Ga1 Si1 Ti6 [P6̄m2, #187] / r²SCAN / bulk modulus: 133 GPa